When gaseous Cr(C13H19)2 (C13H19 has SMILES C=C(C)[CH-]C1=CCC2CC1C2(C)C) (from the crystal with space group P212121, 8 formula units per primitive cell) is calculated with r²SCAN on an unrelaxed geometry taken from a crystal, the energy of S = 0 above S = 1 is 110 kJ/mol and the energy of S = 2 above S = 1 is 190 kJ/mol.